[r2SCAN] monoclinic Sr5PtAg2 intermetallic (C2/c, No. 15): ρλ product along the least favorable axis = 43.6 ×10⁻¹⁶ Ω m²
[r2SCAN] tetragonal calcium palladium platinum silicide Ca2PdPt4Si3 (P-4m2, No. 115): ρλ product along the least favorable axis = 22.8 ×10⁻¹⁶ Ω m²
[r2SCAN+U] Ac2MnCrO6 (Cmmm): ρλ product along the least favorable axis = 452 ×10⁻¹⁶ Ω m²
[r2SCAN] BaNi10P6 (Cmce): ρλ product along the least favorable axis = 34.9 ×10⁻¹⁶ Ω m²
[r2SCAN+rVV10] Bi2SbSe4 (C2/m): ρλ product along the least favorable axis = 119 ×10⁻¹⁶ Ω m²
[r2SCAN] monoclinic Sr3IrAg intermetallic (C2/m, No. 12): ρλ product along the least favorable axis = 51.2 ×10⁻¹⁶ Ω m², transport spin polarisation = -10 %
[r2SCAN] hexagonal Ti6PdSn2 intermetallic (P-62m, No. 189): ρλ product along the least favorable axis = 71.4 ×10⁻¹⁶ Ω m²
[r2SCAN] Chevrel-phase ErMo6Se8: ρλ product along the least favorable axis = 105 ×10⁻¹⁶ Ω m²